DFT results

We ran r²SCAN on ScMgRh5P2 (P4/mmm) and found that its imaginary part of the dielectric constant due to interband transitions at 3 eV is 14 and its imaginary part of the dielectric constant due to interband transitions at 5 eV is 5.2. We ran r²SCAN on rhombohedral Ba2Mg2Zn15 (#166) and found that its enthalpy of formation is -0.16 eV/atom.